DFT results

| formula | symmetry | case | functional | remark | result | measured |
|---|---|---|---|---|---|---|
| CoPt$_{2}$W | Ama2 | - | DFT-HSE06 | doubtful: it includes the strain energy of another functional's geometry | formation energy from the elements -0.20 eV atom⁻¹ | - |
| ordered EuZn$_{2}$Si$_{1.5}$Ge$_{0.5}$ | Amm2 | - | DFT-PBEsol | - | cell length a 5.887 Å; lattice constant b 5.890 Å; cell parameter along the c axis 10.27 Å; calculated density 6.739 g/cc; mean distance to the closest neighbouring atom 2.573 Å; mean separation ⟨d⟩ between europium and its 16 closest neighbors 3.240 Å | - |
| ordered Sc$_{2}$In$_{0.5}$Ga$_{0.5}$S | P$\bar{3}$m1 | (2+2) SL | DFT-r2SCAN | - | formation energy from the elements -1.34 eV atom⁻¹ | - |
| HfNiGe | P-6m2 | - | OFR2 | doubtful: it includes the strain energy of another functional's geometry | formation energy from the elements -0.68 eV atom⁻¹ | - |
| chalcopyrite SnZnAs$_{2}$ | - | - | DFT-HSE06 | - | calculated VBM–CBM gap 0.70 eV | band gap = 0.7 eV |
| CrV$_{4}$ | R$\bar{3}$m | - | DFT-PBEsol | - | V/N 12.5 Å3/atom | - |
| NiRh$_{3}$ | Pm$\bar{3}$m | - | DFT-r2SCAN | - | total magnetic moment per atom 0.72 μ_B/atom | - |
| K$_{6}$OS$_{2}$ | P$\bar{3}$m1 | - | DFT-r2SCAN | - | calculated density 2.182 g/cc; mean distance to the closest neighbouring atom 2.710 Å; cell length a 7.247 Å; cell parameter along the c axis 5.266 Å; mean separation ⟨d⟩ between sulfur and its 12 closest neighbors 3.450 Å | - |